formula	space group	case	method	remark	calculated largest energy gap near the Fermi level [eV]	calculated HOMO-LUMO gap [eV]
orthorhombic perovskite KNbO<sub>3</sub>	-	-	BLYP	-	2.011	2.011
CdSn2O2Br2	-	N substituting for O in a sheet, 25% N	HSE06	-	2.703	0.000
Ge<sub>3</sub>Pt<sub>5</sub>Si<sub>2</sub>Ti<sub>5</sub>	#160	Hf substitutional on Ti (site 5 of 5), 20% Hf	PBEsol	-	0.956	0.956
ordered Mg<sub>0.625</sub>Zn<sub>0.375</sub>O	#6	neutral O vacancy (site 2 of 8), 32-atom cell	r²SCAN	-	2.180	2.180
CaV2O5	Pmmn	Fe substituting for V, 1 in 8	r²SCAN	not the ground state	0.316	0.078
Cu<sub>2</sub>O<sub>10</sub>P<sub>2</sub>U	#12	Se substitutional on O (site 4 of 4), 1 in 20	PBEsol+U	-	1.208	0.330
In2Al3BAs6	Cm	neutral In vacancy (site 2 of 2), 36-atom cell	HSE06	-	0.690	0.000
PbTe<sub>4</sub>Y<sub>2</sub>	#2	-	PBEsol	-	0.594	0.594